Calculated properties

compound & system & theory & remark & mean reaction energy (from zero up to this coverage) [eV] \\
\hline
initially bare α-quartz SiO2(0001), closed by siloxane bridges, after replacing 0.7 O per nm² by S & reaction O(surface) + H2S(g) → S(surface) + H2O(g), 1.44 nm² slab cell & RPBE//r²SCAN+rVV10 & not checked against measurements & 1.64 \\